We ran r2SCAN+U and HSE06 on monoclinic Ca5MnO6 [C2/m, monoclinic] and found that its highest polar LO phonon frequency is 580 cm-1.
When CaNi4O8 [R-3m] is calculated with r2SCAN+U and HSE06, the highest polar LO phonon frequency is 677 cm-1.